crystal & symmetry & system & theory & remark & result \\
\hline
(10$\bar{1}$0)-oriented LaCl$_3$ surface & - & reaction La* + Cl* + H(Me2amd)(g) → La(Me2amd)* + HCl(g) (Me2amd = N,N'-dimethylacetamidinate) at a top La atom (originally bonded to 8 Cl), 1.96 nm² cell & ωB97M-V//r2SCAN+rVV10 & not checked against measurements & reaction energy of the ligand's uptake 0.46 eV \\
ordered Hf$_{0.5}$Zr$_{0.5}$O$_2$ & Pc, monoclinic & C$_{O}$ defect, on the O site with 2 Hf + 2 Zr neighbours at a mean 2.19 Å, net spin 0 μB at charge +4 and 1 μB at charge +3, in a metastable form at charge +4 & HSE06 & it has rearranged away from the named sites; such values missed their lab check & relaxation energy (charge +4, from the geometry of charge +3) 1.45 eV; Huang Rhys factor (charge +4, from the geometry of charge +3) 41; effective phonon energy (charge +4, along the +4/+3 configuration coordinate) 31 meV; relaxation energy (charge +3, from the geometry of charge +4) 1.49 eV; Huang Rhys factor (charge +3, from the geometry of charge +4) 37; effective phonon energy (charge +3, along the +4/+3 configuration coordinate) 36 meV \\
pristine W(110) & - & C atom (in C11H10Co2O5; bonded to O and Co, and to 3 W of the surface; one of 3 alike) of the adsorbed product of the step CCTBA → CO* + C11H10Co2O5* (CCTBA dissociates at its Co-C bond), coverage 0.88 per nm² & r2SCAN on r2SCAN+rVV10 geometries & the product may have lower forms & Bader charge of C (ground state) 0.13 e; Bader charge of C (with the core hole, counting its charge) -0.51 e; adsorbate's gain of Bader electrons with the core hole (which overstates the charge transfer) 1.07; range of the initial-state C 1s shifts over the like atoms (highest less lowest) 0.42 eV \\
Al(Me-amd)(CH3)2 adsorbed on Al/Cu-terminated η2-CuAl(001) (axes b < c < a) & - & Me-amd: N,N'-dimethylacetamidinate & detailed balance with unit sticking on r2SCAN+rVV10//rev-vdW-DF2 & the same calculation in rev-vdW-DF2 missed its lab check on binding energies & log10 of the desorption rate constant in s⁻¹ (200 °C) 0.7; log10 of the desorption rate constant in s⁻¹ (300 °C) 4.3; log10 of the desorption rate constant in s⁻¹ (400 °C) 6.8 \\
InP & - & Pt$_{In}$ defect, in its lowest form at each charge & DD-r2SCAN & the spin is unsure & transition level above valence band (0/-1) 0.90 eV; pressure coefficient of the transition level's height above the valence band (0/-1) -5 meV/GPa; pressure coefficient of the transition level's depth below the conduction band (0/-1) 93 meV/GPa \\
hexagonal La$_2$O$_3$ & - & Sb$_{La}$ defect, net spin 0 μB at charge +2 and 1 μB at charge +1, in a metastable form at charge +2 & r²SCAN & one charge is never the lowest (negative U); this method missed its lab check & transition level above valence band (+2/+1) 1.06 eV; transition level below conduction band (+2/+1) 3.17 eV \\
the aqueous cleavage of the Si-Br bond of SiH3-Br by water (helped by HF) & - & 3 further explicit waters, etchant at 1 mol/L, associative path & r2SCAN-D4/SMD//B3LYP-D4 & this method missed its lab check; another of the molecules may react from a side branch more easily; another path, with a much lower barrier, may be taken instead; rough, as its top isn't a saddle & Gibbs energy barrier at 25 °C (largest rise from the reactants or any minimum reached first) 29.3 kJ/mol; log10 of the Eyring rate per bond in s⁻¹ (25 °C, 1 mol/L of etchant) 7.7 \\
Ge & - & F$_{i}$–Al$_{Ge}$ center, in its lowest form at each charge & r²SCAN & - & relaxation volume (charge 0) 18.0 Å³; slope of the formation energy with tensile biaxial strain in the (001) plane (charge 0) -105 meV/%; slope of the formation energy with tensile strain under uniaxial stress along [110] (charge 0, minimum over orientations) -79 meV/%; slope of the formation energy with tensile strain under uniaxial stress along [110] (charge 0, maximum over orientations) -24 meV/% \\
IrO$_2$ & P4$_2$/mnm, tetragonal & Ca$_{Ir}$ defect, rich limits set by the pure elements or spontaneous vacancies, ignoring other compounds & optB86b-vdW on r2SCAN geometries & not checked against measurements & solution energy (Ir-rich, Ca from bulk Ca) -3.55 eV; solution energy (O-rich, Ca from bulk Ca) -6.38 eV \\
4H-CSi & P6$_3$mc, hexagonal & O$_{i}$–V$_{Si}$ center, on the hexagonal site of Si, net spin 0 μB at charge 0 and 1 μB at charge -1 & HISS & the same atoms are lower as another defect; the spin is unsure; may be a broken-symmetry spin state; this method missed its lab check & transition level above valence band (0/-1) 2.44 eV; transition level below conduction band (0/-1) 1.24 eV \\
tetragonal PbZr$_{0.5}$Ti$_{0.5}$O$_3$(001) thin film (space group P4mm) with silver (001) top and bottom electrodes shorted together & - & 16 cation planes thick, ending in (Zr,Ti)O2 below and PbO above, ordered alloy, fcc Ag strained to fit the film, single domain, at the bottom electrode & PBEsol on r2SCAN+rVV10 geometries & the same calculation in r2SCAN+rVV10 missed its lab check; sensitive to the k-mesh; an interface reacted; a band edge may be pinned at the Fermi level; includes any change in the interface's bonding & change in the electron barrier on polarization switching (pointing away from the electrode minus toward it) 1.58 eV \\
bare TiN(100) & - & surface Ti atom (bonded to 5 N, and to C of the adsorbate; 0.1 Å below the adsorbate-free surface's top heavy atom) beside intact adsorbed MgCp2, coverage 0.86 per nm² & RPBE ΔSCF on r2SCAN+rVV10 geometries & its lab check passed, but had no case like this; partly dissociated, with a bond stretched by over 18%; its calibration, in a metal, may not carry over & core-level Ti 2p3/2 binding energy (from the Fermi level, calibrated to one measured line) 454.85 eV \\
the reaction SiH4* + Br* → SiH3* + HBr* on Si-terminated tetragonal MoSi2(112) precovered with 6.5 Br per nm² & - & 1.24 nm² cell & harmonic transition-state theory on optB88-vdW//rev-vdW-DF2 & the same calculation in rev-vdW-DF2 missed its lab check on clean surfaces' barriers; the surface itself rearranges; the layer has a lower arrangement that the search missed; the layer rearranges into a higher form than its reference, and a lower one may exist & log10 of the forward rate constant in s⁻¹ (200 °C, per site at unit coverages) -11.0; log10 of the forward rate constant in s⁻¹ (300 °C, per site at unit coverages) -6.9; log10 of the forward rate constant in s⁻¹ (400 °C, per site at unit coverages) -4.1 \\
Ti-substituted Pca2₁ Hf$_{0.5}$Zr$_{0.5}$O$_2$, 12.5% of cation sites & - & clamped to the polar phase's (001) plane at +2% biaxial strain, in its own lowest orientation, one quasi-random Hf14Zr14Ti4O64 cell & r2SCAN+rVV10 & not checked against measurements & shortest edge of the pseudocubic cell 4.957 Å; middle edge of the pseudocubic cell 5.096 Å; longest edge of the pseudocubic cell 5.340 Å \\
pristine Pd(111) & - & ordered monolayer of the thiol C10H5F17S (R-SH → RS* + ½ H2, R = 1H,1H,2H,2H-perfluorodecyl), 3.05 molecules per nm², 1 per cell & rev-vdW-DF2 & not checked against measurements; r2SCAN+rVV10's magnetism here may be an artefact & reaction energy per molecule (from the uncoated surface and the gas, negative if favourable) -2.20 eV; reaction energy per area (from the uncoated surface and the gas, negative if favourable) -6.7 eV/nm²; work function of the uncoated surface 5.57 eV \\
the aqueous oxidation of the Ge-H bond of Ge(SiH3)(OH)2-H (a cluster model of SiGe) by H2O2 & - & 3 further explicit waters, etchant at 1 mol/L, multistep oxidation & ωB97M-V/C-PCM//B3LYP-D4 & this method missed its lab check; in ωB97M-V/SMD it lies below a neighboring minimum, so is no barrier from that side & Gibbs energy of the first transition state relative to the separated reactants (Ge-O forms and 2 H transfers, 25 °C) 84.2 kJ/mol \\
aqueous [Ce(C$_7$H$_4$O$_3$)(H$_2$O)$_6$]⁺ ion & - & square antiprismatic, doublet, ligand bound by 1 carboxyl O and 1 phenolic O; ligand, in any protonation state: salicylate & B3LYP-D4/C-PCM with no outer waters & - & highest harmonic wavenumber 3841 cm-1 \\
NV & P$\bar{6}$m2, hexagonal & one extra Sn atom, having taken the site of one V, which it pushed off & r²SCAN & - & Bader charge of Sn 1.60 e; magnetic moment of Sn 0.01 μB; relaxation volume 27.2 Å³; shortest Sn-N distance 2.14 Å; shortest Sn-V distance 2.48 Å \\
GaN & - & Sc$_{Ga}$–F$_{N}$ center, net spin 0 μB at charge +2 and 1 μB at charge +1 & HSE06 & one charge is never the lowest (negative U); such energies were too low in their lab check & vertical photoionization energy (electron release from charge +1) 1.96 eV; vertical emission energy if radiative (hole capture at charge +1) 1.25 eV \\
Si2CN4 & Aea2 & interstitial Ar, with the pure elements as reservoirs & HSE06 & a lower state may be missing; not checked against measurements & formation energy with Fermi level in mid gap 1.34 eV; most stable charge with Fermi level in mid gap 0.00 e; formation energy with Fermi level at valence band top (charge 0) 1.34 eV; formation energy with Fermi level at valence band top (charge -2) 10.72 eV; formation energy with Fermi level at valence band top (charge -4) 21.71 eV \\
monoclinic P21/c HfO$_2$ with 6.25% cation-site Sr doping and 3.12% of O sites vacant for charge compensation & - & clamped to the polar phase's (001) plane at -2% biaxial strain, in its own lowest orientation, one quasi-random Hf30Sr2O62 cell & HSE06 on r2SCAN+rVV10 geometries & not checked against measurements & computed band gap (counting any defect levels) 5.20 eV \\
In-Ga-O in the amorphous phase (In:Ga at. ratio 3:1) & - & O atom (bonded to 1 In and 2 Ga; to 2 In and 2 Ga without the defect; 3.65 Å from the defect) at an O vacancy holding two H (charge +2; as one H on metal and a hydroxyl; the missing O was bonded to 3 In and 1 Ga; nearest metals Ga at 2.0 Å, In at 2.1 Å, In at 2.2 Å, In at 2.4 Å and In at 3.6 Å) & HSE06 on r2SCAN geometries & such values missed their lab check; a learned potential made the glass; the sign means little, as η is near 1 & quadrupole coupling C_Q of ¹⁷O 4.52 MHz \\
the reaction Ir(EtCp)(cod)(g) + 13/12 HCHO(g) → Ir(s) + 13/6 cyclo[C(CHCH3)CHCHCHCH](g) + 11/12 CH4(g) + 13/12 H2O(g) & - & cod: 1,5-cyclooctadiene & CCSD(T) with measured sublimation enthalpies & - & reaction enthalpy at 298 K 0.53 eV \\
β-Ga2O3 & C2/m & C on O's site next to interstitial Ga, in its lowest form at each charge & r²SCAN & not checked against measurements & relaxation volume (charge +1, Fermi level at the valence band top) 21.3 Å³; relaxation volume (charge +1, Fermi level at the conduction band bottom) 28.5 Å³; slope of the formation energy with tensile biaxial strain in the (001) plane (charge +1, Fermi level at the valence band top) -294 meV/%; slope of the formation energy with tensile strain under uniaxial stress along [100] (charge +1, Fermi level at the valence band top) -136 meV/% \\
CTa & Fm$\bar{3}$m, cubic & Fe$_{C}$ defect & r²SCAN & not checked against measurements & solution energy (against bulk Fe and diamond) 4.42 eV \\
monoclinic ZrO2 & P21/c & Ti on Zr's site next to interstitial O, in its lowest form at each charge & DD-r2SCAN & not checked against measurements & lowest principal value of the elastic dipole (positive if it expands the crystal) (charge -2, Fermi level at the valence band top) -7.4 eV; middle principal value of the elastic dipole (positive if it expands the crystal) (charge -2, Fermi level at the valence band top) -4.2 eV; highest principal value of the elastic dipole (positive if it expands the crystal) (charge -2, Fermi level at the valence band top) 2.7 eV \\
In-Ga-O in the amorphous phase (In:Ga at. ratio 1:2) & - & Ga atom (bonded to 4 O at 1.85 to 1.88 Å), defect-free, quenched sample 5 & HSE06 on r2SCAN geometries & such values missed their lab check; a learned potential made the glass & quadrupole coupling C_Q of ⁷¹Ga -12.4 MHz \\
alpha-Al2O3 & R-3c & La on Al's site next to interstitial Cu, charge +3, spin 1, about C1 symmetry, nucleus: O with 1 Cu at 1.87 Å, 3 Al at 1.89 to 2.11 Å and 1 La at 2.53 Å, 1.87 Å from the atom with the most spin & r2SCAN on HSE06 geometries & - & quadrupole coupling eQVzz/h of ¹⁷O -3.81 MHz; net spin on the atom (in its Voronoi cell) 0.191 electrons \\
interstitial O near the interface of SiO2 on 4H-SiC(1-100) & - & 0.0 Å into the 4H-SiC from interface 2, bonded to 1 C + 1 Si at charge +1, bonded to 2 Si at charge -2 & HSE06 & one site in one model & net spin moment (charge state 0) 0.00 μB; length of the O atom's shortest bond, to C (charge state 0) 1.443 Å; intrinsic atomic orbital (IAO) charge of the O atom (charge state 0) -0.65 e \\
HfO$_2$ on SiO$_2$ on Si(110) & - & Si dangling bond (backed by three Si, a centre of the Pb family) with added H near the interface, 0.9 Å into the Si from interface 1, the upper (110) face of Si against SiO2 & HISS & one site in one model; shallow levels aren't counted; a lower structure may be missing & stable charge across the gap of Si 0.00 e \\
pristine Re(0001) & - & ordered monolayer of the amine C8H19N (R-NH2 → RNH2*, R = octyl), 4.36 molecules per nm², 2 per cell & rev-vdW-DF2 & this kind of calculation missed its lab check; such changes were mostly too negative & change in work function on coating -2.86 eV \\
SiH$_2$Cl at Si-terminated WSi$_2$(112) (tetragonal polymorph) precovered by 4.8 CH$_3$ per nm² & - & 1.24 nm² cell & RPBE//rev-vdW-DF2 & the same calculation in rev-vdW-DF2 missed its lab check on clean surfaces; the surface itself rearranges; the layer rearranges into a higher form than its reference, and a lower one may exist & formation energy (against SiH4(g), HCl(g) and H2(g)) 0.36 eV; change in adsorption energy from the clean surface (positive if weaker) 1.57 eV \\